Computed values

## Mo(110) surface with a 1/2 ML (2×1) oxygen overlayer in threefold sites, surface Mo atom (bonded to O and 10 Mo, and to C of the adsorbate; 1.0 Å below the adsorbate-free surface's top heavy atom) beside intact adsorbed W(CO)6, adsorbed at an areal density of 0.89/nm²
r2SCAN on r2SCAN+rVV10 geometries results
remark: at best metastable, as a reacted form is lower
Bader charge of Mo (ground state): 0.64 e
Bader charge of Mo (with the core hole, counting its charge): 0.17 e